First-principles data

Formula  Space group  Functional  Result
TiVO3  R3c  r²SCAN+U  magnetic moment 0.00 μ_B/atom
Cs2Si2S5  P2_1/m  HSEsol  calculated energy band gap 4.44 eV
PbCu2F6  C2  a test of r²SCAN's magnetic order (no splitting calculated)  HSE06 mean altermagnetic band splitting 0.000 eV
ZrMn  P4/mmm  r2SCAN  density 6.44 g/cm³; decomposition energy ΔEd (compound minus competing phases) 126 meV/atom; energy of cohesion 4.46 eV per atom; D(EF) 1.41 per eV per atom
ThPa2Hf2P5  R-3m  the learned potential PET-MAD, at its own relaxed structure and not DFT's  mean atomic volume of the MLFF-optimized structure 20.83 A^3/atom; ML-potential energy of formation for structures optimised with the same potential -1.565 eV per atom; ML-potential decomposition energy (negative if stable, all structures relaxed with the same potential) 50 meV/atom
K2BrCl  R3m  HSEsol  magnetic moment 0.00 μ_B/atom
GdMnB2  Pnma  r2SCAN  magnetic moment 1.23 μ_B/atom
layered LiCrO2  R-3m  HSE06  calculated smallest direct gap 5.03 eV; density 4.35 g/cm³
MgMn4Se5  Cmcm  r²SCAN+rVV10  maximum local moment m_max 4.36 μB; magnetisation μ0M 0.00 T; energy change from FM to the most stable non-FM ordering -131 meV per magnetic atom
Mn4Co3Ir5Ga4  P-43m  r2SCAN  heat of formation -0.43 eV per atom
FeTi2O6  P42/mnm  r²SCAN+U  heat of formation -2.58 eV per atom
UCo2BeSi  P4/nmm  r2SCAN  shear modulus of elasticity 74 GPa; E-modulus 190 GPa
Mg2In3Br11  R-3m  r2SCAN  cell volume per atom 36.9 A^3/atom
MoSiSe3  P-1  r²SCAN linear response  Weiss constant θ from linear-response Jij -868 K
LaGeTe  I4/mmm  PBE  calculated energy band gap 0.00 eV
AcRu2Ga2  I4/mmm  r2SCAN  relative excess of the density of states just below the Fermi level over that just above 45 %; min(DOS just below EF, DOS just above EF) 0.45 per eV per atom
O3-type NaCrS2  -  r2SCAN  magnetic moment 0.75 μ_B/atom
NaCa3RuO6  R-3c  r2SCAN  density 4.15 g/cm³; decomposition energy ΔEd (compound minus competing phases) -28 meV/atom; energy of cohesion 5.25 eV per atom
GeAs  C2  r²SCAN+rVV10  cell volume per atom 23.1 A^3/atom
Heusler Ru2TiSi  -  r2SCAN  heat of formation -0.97 eV per atom
LuSbO3  R-3  PBE  calculated smallest direct gap 3.95 eV
CoAlSi  I4/mmm  r2SCAN  heat of formation -0.32 eV per atom
Ba2LaPaO6  P21/c  r2SCAN  heat of formation -3.57 eV per atom
double perovskite Ba2CaTeO6  -  r2SCAN  electronic contribution to the dielectric constant from r2SCAN 3.68
Rb2TiO3  Cmce  r2SCAN  density 3.71 g/cm³; decomposition energy ΔEd (compound minus competing phases) 6 meV/atom; energy of cohesion 5.07 eV per atom
double perovskite Ba2YTaO6  Fm-3m  HSE06  cell volume per atom 15.1 A^3/atom
LaCuGe  P6_3/mmc  PBE  heat of formation -0.67 eV per atom
AgAuBr2  P-42m  HSE06  calculated smallest direct gap 2.54 eV
Rb2AgVS4  Fddd  r2SCAN  magnetic moment 0.00 μ_B/atom
Cs3Mn2F9  Cm  r²SCAN+U+rVV10  heat of formation -2.95 eV per atom
RbAlH2  Pnma  r2SCAN  heat of formation -0.25 eV per atom
NaTaS3  Cmcm  r2SCAN  density 5.12 g/cm³; energy of cohesion 4.73 eV per atom